Simulation summary

compound	symmetry	functional	rigidity modulus [GPa]	modulus of elasticity in tension [GPa]
tetragonal ZnBeF4 (zinc tetrafluoroberyllate)	I41/amd	r2SCAN meta-GGA	39	105
rhombohedral Ag6 Pd12 Tl1	R-3	r2SCAN meta-GGA	46	124
monoclinic Hg2 Se3 Zn1	Cc	r²SCAN+rVV10	17	47
monoclinic Ag7 Ga6 Te13	C2	r2SCAN meta-GGA	15	41
NaSiSe2	P-1	r²SCAN+rVV10	14	33
tetragonal Li2 Mg3 P4 Sn1	I-42m	r2SCAN meta-GGA	35	87
tetragonal Re2 Sc2 Ta2 W3	I4/mmm	r2SCAN meta-GGA	96	240
tetragonal Cu2 Te2 Tl1	I4/mmm	DFT (PBEsol)	17	45
NaBiO3	R-3c	r2SCAN meta-GGA	24	64
triclinic O26 Sc3 Y1 Zr10	P-1	r²SCAN+rVV10	101	263
hexagonal Ca3 N1 Sb1	P63/mmc	r2SCAN meta-GGA	45	108
monoclinic C3 La2 N6	C2/m	r2SCAN meta-GGA	30	80
tetragonal Ge4 Hf5	P41212	r2SCAN meta-GGA	78	198
monoclinic Cu5 Ni2 Zr2	C2/m	DFT (PBEsol)	70	184
monoclinic Bi4 Pt3 Rh3 Sn2	C2/m	r²SCAN+rVV10	42	115
Ca9Ni8FeO18	C2/m	r²SCAN+U	78	199
tetragonal Ag2 Ba8 Sn1 Te5	I4/mmm	r²SCAN+rVV10	14	37
Zr6ON6	R3m	r2SCAN meta-GGA	126	321
Ni6Ge3Sb	Pmc21	r2SCAN meta-GGA	62	166
CuMg2GaTe4	I-42m	r²SCAN+rVV10	18	47
hexagonal Hf4 O2 Pb1	P63/mmc	r2SCAN meta-GGA	78	199
tetragonal Al2 Ge1 Mn2	P4/nmm	r2SCAN meta-GGA	67	161
rhombohedral Cs1 N7 Sc4 Zr2	R-3m	r2SCAN meta-GGA	106	263
La2RhCu2	Cmcm	r2SCAN meta-GGA	21	58